Computed values

Task: estimate the HSE06 result for MgInP (P3m1, No. 156) (remark: doubtful: it includes the strain energy of another functional's geometry).
Answer: enthalpy of formation -0.28 eV atom⁻¹

Task: estimate the HSE12s+SOC result for PdZn3N (Pm-3m, No. 221) (lattice parameters set to PdCu3N values).
Answer: N(E) within ~0.2 eV of EF 0.275 states/eV per atom

Task: estimate the PBEsol result for La4PAsBiSb (P2/m, No. 10).
Answer: bulk modulus 64 GPa

Task: estimate the HSE06 result for NdInO (P4/nmm, No. 129).
Answer: calculated band gap 0.00 eV

Q: What does HISS give for Ag2Al (C2/c, No. 15) (lattice parameters set to Ag2In values)?
A: The calculated band gap is 0.00 eV.

Task: estimate the HSE06 result for ScRh3B2 (P6/mmm, No. 191) (applied [0001]–[1-100] shear of +4.5%).
Answer: calculated band gap 0.00 eV

Q: What does r2SCAN0 give for SrGa2O4 (P21/m, No. 11)?
A: The calculated Eg^dir is 6.168 eV.

Q: What does r2SCAN+D3(BJ) give for HfSn2S5Se (Cm, No. 8) (uniaxial strain ε = -4.5% along [001])?
A: The unit-cell edge length a is 13.89 angstrom, the b is 3.680 angstrom, the length of lattice vector c is 8.408 angstrom, the mass density is 5.218 g/cm3, the mean nearest-neighbor separation is 2.556 angstrom and the minimum first-shell distance around S is 2.526 angstrom.

Q: What does r²SCAN give for LaY2Cu (P4mm, No. 99)?
A: The N(E) within ~0.2 eV of EF is 1.462 states/eV per atom.

Task: estimate the LAK result for HfPt2Au (P4/mmm, No. 123) (remark: doubtful: it includes the strain energy of another functional's geometry).
Answer: enthalpy of formation -0.66 eV atom⁻¹

Task: estimate the r²SCAN result for Cd2Hg2ZnS5 (R3m, No. 160) ((0001) in-plane biaxial strain of +0.75%) (remark: without LO-TO splitting).
Answer: highest Γ-point phonon frequency 320 cm-1

Task: estimate the HSE06 result for TaNbSi3C5 (P3m1) (at 1.5 GPa).
Answer: calculated band gap 0.00 eV

Task: estimate the SCAN result for Sc2AuIn (P4/mmm, No. 123) (P = 1 GPa).
Answer: calculated band gap 0.00 eV

Task: estimate the PBEsol result for Ca2Pd3In (R-3m, No. 166).
Answer: N(E) within ~0.2 eV of EF 0.430 states/eV per atom, Hill-averaged shear modulus GH 37.29 GPa, Young's modulus (Voigt–Reuss–Hill average) 98.58 GPa, single-crystal elastic constant C11 149.1 GPa, single-crystal elastic constant C12 51.18 GPa and single-crystal elastic constant C13 65.24 GPa

Task: estimate the HLE16 result for SrY2F8 (C2/m).
Answer: calculated band gap 8.22 eV

Task: estimate the AM05 result for Na2LiAsSe4 (I-4, No. 82).
Answer: harmonic mean of the directional hole effective masses 0.996 mₑ

Q: What does PET-MAD-S 1.6 (machine-learned potential) give for CsK3Se2 (P-4m2, No. 115)?
A: The cell volume per atom is 41.0 A^3/atom.

Task: estimate the r²SCAN result for HfTaNbC2 (Imm2, No. 44).
Answer: cell volume per atom 13.8 A^3/atom

Task: estimate the SevenNet-0 (machine-learned potential) result for NbSi5C4Ge2 (P3m1, No. 156) (remark: without LO-TO splitting).
Answer: highest Γ-point phonon frequency 772 cm-1

Q: What does MGGAC give for Ge2BiSbSe5 (Cm, No. 8) (uniaxial strain ε = +0.5% along [100])?
A: The calculated band gap is 0.47 eV.

Task: estimate the HSE06 result for Ag2ZnHfTe4 (I-4, No. 82).
Answer: calculated band gap 1.66 eV

Task: estimate the HLE17 result for Al2PBi (I-42d, No. 122).
Answer: CBM effective mass 0.10 mₑ

Q: What does LDA give for Mg2STe (P3m1, No. 156) (P = 2 GPa)?
A: The calculated band gap is 1.57 eV.

Q: What does HSEsol give for Hf2Mo3Pt (R-3m, No. 166) (lattice parameters set to Hf2Ta3Pt values) (remark: without LO-TO splitting)?
A: The highest Γ-point phonon frequency is 253 cm-1.